At the HSE level, Fr6H2BrCl3 (space group #8) (+3% biaxial strain in the (100) plane, other dimensions held) shows a calculated direct gap Eg,dir of 3.482 eV.

According to r2SCAN+D3(BJ), MgNbVO2F8 (space group Cm) has a longest center-to-vertex distance in the F coordination polyhedron of 1.993 Å.

At the GGA-PBEsol level, La2O (space group #123) shows a lattice parameter a of 3.613 Å, a unit-cell parameter c of 5.062 Å, a ρ_calc of 7.383 g cm⁻³ and an average distance from each atom to its closest neighbor of 2.539 Å.

According to GGA-PBEsol, MnCoNi4 (space group #25) (remark: without LO-TO splitting) has an ω_max(Γ) of 286 cm-1.

According to DD-r2SCANH, Rb2KTlI4 (space group #10) (+2.4% uniaxial strain along [100], other dimensions held) has a calculated direct gap Eg,dir of 5.654 eV.

According to SevenNet-l3i5 (machine-learned potential), LuLaN2 (space group #166) has a formation energy from the elements of -1.57 eV/atom.

According to r²SCAN, ScBiSbInO6 (space group #146) (at 8 GPa) (remark: without LO-TO splitting) has an ω_max(Γ) of 701 cm-1.

According to r2SCAN+D3(BJ), GaBNAs (space group #187) (at 0.5 GPa) (remark: doubtful: two programs disagree under rev-vdW-DF2) has a unit-cell parameter c of 6.805 Å.

According to PET-OMat-S (machine-learned potential), CuNb5 (space group #65) has a volume of 17.5 Å^3/atom.

According to HSE, Au2Al2SeS3 (space group #8) has a ρ_calc of 5.277 g cm⁻³, an average distance from each atom to its closest neighbor of 2.315 Å, a lattice parameter a of 7.678 Å, a b-axis length of 7.692 Å, a unit-cell parameter c of 7.661 Å and a β angle of the conventional unit cell of 119.9 degrees.

At the MACE-MPA-0 (machine-learned potential) level, YNiAs (space group #187) shows a volume of 18.4 Å^3/atom.

According to BEEF-vdW, Zn4O3S (space group I-42m) (at 12 GPa) has a volume of 13.0 Å^3/atom.